Computed values

Within rev-vdW-DF2, the band of the Si-O stretch of OH bonded to Si (mixed with the motion of the slab's own bonds; 2 modes per cell) at the reacting site before the step O-SiH2I* + H2O → O-SiH2(OH)* + HI (earlier: SiH2I2 binds at O-H and loses I as HI) on α-cristobalite SiO2(101) with 4.9 single silanols per nm² (1.6 nm² cell) is found to have a mean length of the stretching bonds of 1.640 Å.
Within PBEsol, the band of the antisymmetric C-H stretch of CH3 bonded to C (mixed with the antisymmetric C-H stretch of CH2 bonded to C and Zn; 2 modes per cell) at the reacting site after the step O-SiMe3* + ZnEt2 → O-ZnEt* + SiMe3Et (earlier: SiMe3(NMe2) binds at O-H and loses NMe2 as HNMe2) on hydroxylated α-Al2O3(0001), with 15.3 bridging OH per nm² (1.4 nm² cell) (remark: another conformer than in r2SCAN+rVV10; the product may have lower forms) is found to have a mean length of the stretching bonds of 1.106 Å.
Within PBEsol, the band of the symmetric N-H stretch of weakly hydrogen-bonded NH2 bonded to Hf and Si (one mode per cell) at the reacting site before the step N-HfCl3* + N2H4 → N-HfCl2(NHNH2)* + HCl (earlier: HfCl4 binds at N-H and loses Cl as HCl) on β-Si3N4(0001) with 6.0 NH2 and 6.0 NH per nm² (1.5 nm² cell) is found to have a mean length of the stretching bonds of 1.027 Å.